## tetragonal Fe9Se4S4 (I4/mmm, #139)
DFT (PBEsol) results
remark: doubtful: the cell and its end members may not have kept one structure
energy of mixing from Fe9Se8 and Fe9S8 in the Fm-3m structure: 9.128 meV/atom